Computed values

* CoZn₃YO₆ [R3m, No. 160]: PBE+U calculated gap between filled and empty bands at the mesh's k-points, which can be wider than the band gap (0 if under 0.1 eV) 0.27 eV
* Ta2Co5Ga2Ge3 [Cmcm]: GGA-PBE calculated gap between filled and empty bands at the mesh's k-points, which can be wider than the band gap (0 if under 0.1 eV) 0.00 eV
* Mn₃Cr₄LiO₁₂ [Im3̄, No. 204]: PBE+U calculated gap between filled and empty bands at the mesh's k-points, which can be wider than the band gap (0 if under 0.1 eV) 0.00 eV
* TiNiNaO₄ [Imma, No. 74]: PBE+U calculated gap between filled and empty bands at the mesh's k-points, which can be wider than the band gap (0 if under 0.1 eV) 0.27 eV
* FeCr₂Na₃O₆ [C2/m, No. 12]: PBE+U calculated gap between filled and empty bands at the mesh's k-points, which can be wider than the band gap (0 if under 0.1 eV) 2.36 eV
* V₂CaSi₂O₈ [P3̄c1, No. 165]: r²SCAN calculated gap between filled and empty bands at the mesh's k-points, which can be wider than the band gap (0 if under 0.1 eV) 1.65 eV
* Cd₂Ni₂Pr₃Nd₅ [F4̄3m, No. 216]: GGA-PBE (remark: 4f levels left out) calculated gap between filled and empty bands at the mesh's k-points, which can be wider than the band gap (0 if under 0.1 eV) 0.00 eV
* AlGa₆Ag₃Gd [R3̄c, No. 167]: PBE+U calculated gap between filled and empty bands at the mesh's k-points, which can be wider than the band gap (0 if under 0.1 eV) 0.00 eV
* MnKRbAs₂ [Cmcm, No. 63]: GGA-PBE calculated gap between filled and empty bands at the mesh's k-points, which can be wider than the band gap (0 if under 0.1 eV) 0.00 eV
* VAgRbF₆ [Imma, No. 74]: PBE+U calculated gap between filled and empty bands at the mesh's k-points, which can be wider than the band gap (0 if under 0.1 eV) 0.00 eV
* Mn₃Rb₂GeAs₄ [C222, No. 21]: GGA-PBE calculated gap between filled and empty bands at the mesh's k-points, which can be wider than the band gap (0 if under 0.1 eV) 0.00 eV
* Cr₃Ag₂SbO₈ [R3̄m, No. 166]: r²SCAN calculated gap between filled and empty bands at the mesh's k-points, which can be wider than the band gap (0 if under 0.1 eV) 0.90 eV